Compound; Symmetry; Functional; Result
MgGaAlSe3Te; P1; PBEsol+D3; formation energy from the elements -0.78 eV atom⁻¹
Sr2ZnSbBi; Cmc21; r2SCAN meta-GGA; m_e* 0.09 m_e